Computed values

A (010) slab of ScNbIr₂Sb₂ [Pmn2₁] (outermost layer ScSb, subsurface Ir, from the bulk band edges) was studied in hybrid DFT (HSE06), where its VBM depth below vacuum equals 4.02 eV.